DFT results

Q: What does DFT-r2SCAN give for an O atom (bonded to 1 In, 1 Ga and 1 Zn; 2.91 Å from the defect) at interstitial H (charge -1; as H on metal; nearest metals Zn at 1.7 Å, In at 1.9 Å, Zn at 2.6 Å, Zn at 3.4 Å and Ga at 3.4 Å) in InGaZnO4 in the amorphous phase (remark: such values missed their lab check; a learned potential made the glass; usually not the lowest form at this charge)?
A: The ¹⁷O quadrupole coupling constant (C_Q) is 4.08 MHz and the asymmetry parameter η of the electric field gradient tensor is 0.48.